Simulation summary

We ran RPBE on ruthenium diffusion along the coincidence-site-lattice interface between copper (111) and titanium-terminated TiN(111) (surface cell ratio 4:3, misorientation 30°, ε1 = -2.4% and ε2 = -2.4% in TiN) (remark: the same calculation in r2SCAN missed its lab check; an idealized interface) and found that its migration energy of the Ru–vacancy pair on Cu sites along [-101] is 0.67 eV and its migration energy of the Ru–vacancy pair on Cu sites along [1-21] is 0.67 eV.